Computed values

C adsorbed on Mo(111), 1.9 carbon atoms per square nanometre, energetically most favourable site by RPBE on rescaled rev-vdW-DF2 geometries (remark: the same calculation in rev-vdW-DF2 missed its lab check on pure metals) => chemisorption energy of C for μ_C = E(CH4) − 2 E(H2) (gas-phase references, negative if exothermic) 1.50 eV
amorphous In-Ga-Zn oxide (In:Ga:Zn = 1:3:6), O atom (bonded to 1 In, 1 Ga and 1 Zn; 3.52 Å from the defect) at interstitial H (charge -1; as H on metal; nearest metals Zn at 1.7 Å, Ga at 1.9 Å, Ga at 2.8 Å, In at 2.8 Å and Zn at 2.9 Å) by r²SCAN (remark: such values missed their lab check; a learned potential made the glass; usually not the lowest form at this charge) => C_Q (e²qQ/h) of ¹⁷O 4.58 MHz, asymmetry parameter of the nuclear quadrupole interaction 0.14